Computed values

When wolframite-type scandium tantalate is calculated with MS-PBEl, the volume is 12.0 Å³ per atom.

We ran PBEsol on monoclinic Ge4O9Sn [C2, #5] and found that its volume is 12.7 Å³ per atom.

We ran BLYP on BaSr2La [P4/mmm] (remark: doubtful: it relaxed to a cell whose proportions differ from the given one's by over 8%) and found that its lowest optical phonon at the zone centre (negative if imaginary) is 51.27 cm⁻¹.

When Cd2In3AlO8 [R-3m] is calculated with PBEsol, the bulk modulus is 147 GPa.